According to r²SCAN+rVV10, GaPTeS₃ [P1] has a mean Bader basin volume (Ga) of 14.1 Å³, a mean Bader basin volume (P) of 12.9 Å³, a mean Bader basin volume (Te) of 37.5 Å³ and a mean Bader basin volume (S) of 28.8 Å³. According to DFT (r2SCAN), Pt₄GaSi [P4/mmm] has a resistivity times mean free path along worst axis of 17.3 ×10⁻¹⁶ Ω m².